Simulation summary

- InGaZnO4 (No. 10), missing zinc atom paired with hydrogen at an interstitial site, Ga and Zn ordered in rows, charge 0, spin 1/2, about C1 symmetry, nucleus: Ga with 5 O at 1.87 to 2.11 Å, 1.89 Å from the atom with the most spin: HSE06 (remark: this charge is never the stable one; the isotropic part lacks core polarization) ⁶⁹Ga isotropic hyperfine coupling -93.8 MHz, axial hyperfine coupling constant b of ⁶⁹Ga (with A∥ = a + 2b) -0.92 MHz